The initial uptake of Hf(NO3)4 with no inhibitor on bare Cu(111) versus amorphous HfO2 with 6.7 OH per nm² (precursor at 10 Pa) was studied in transition-state theory on r2SCAN+rVV10 (no better than guessing on published processes) (remark: this method missed its lab check on sticking probabilities; first steps on ideal surfaces, not a film's selectivity; one patch of a glass that a learned potential made; this approach missed its lab check on selectivity; uptake on Cu(111) may be too high; uptake on HfO2 may be too high), where its log10 of the uptake rate on Cu(111) over that on HfO2 (150 °C) equals 0.0, its log10 of the uptake rate on Cu(111) over that on HfO2 (250 °C) equals 0.0 and its log10 of the uptake rate on Cu(111) over that on HfO2 (350 °C) equals 0.0.